With r2SCAN, we obtain for a Bi dopant on a Sb site (4-fold site) in La₂Ni₄GeSb₃ (space group #115) (1 of 12 replaced) a density of states within about 0.4 eV of the Fermi level of 0.522 states/eV per atom.